HgLiRbTe [F-43m, no. 216] by rMS-RPBEl -> electron effective mass 0.35 m₀
Zn2AlBiO6 [R3] by r2SCAN -> electron effective mass 0.25 m₀
gold(III) phosphate [I-4, no. 82] by HSE06 -> electron effective mass 2.91 m₀
ordered Mg0.5Hg0.5Te [I-42d, no. 122] by HSE06 -> electron effective mass 0.12 m₀
IrAgS2 [R3m, no. 160] by r2SCAN -> electron effective mass 0.25 m₀
Ga3Zn3SbAs2S3 [Cm, no. 8] by r²SCAN+D3(BJ)-ATM -> electron effective mass 0.15 m₀
Sr2TaNbO7 [Cm] by PBEsol (remark: doubtful) -> electron effective mass 2.14 m₀
K2BeO2 [I4/mmm] by HSEsol -> electron effective mass 0.50 m₀
LiNa2SbS4 [P-42m, no. 111] by optB86b-vdW -> electron effective mass 0.75 m₀
Sr2Ba4Te5S [Cm, no. 8] by PBEsol (remark: doubtful) -> electron effective mass 0.36 m₀
Ba4AsSe2Cl [P2/m] by r2SCAN -> electron effective mass 0.42 m₀
HfSnK2Se4 [P2/m, no. 10] by r²SCAN+SOC (remark: doubtful: the gap is so narrow that the bands may be inverted) -> electron effective mass 0.57 m₀